- tetragonal InFe5 in P4/mmm: BLYP density of states N(E) averaged over approximately EF ± 0.2 eV 1.063 states/eV per atom, spin polarization near EF -18.77 %, largest local magnetic moment (spin contribution) 2.454 Bohr magnetons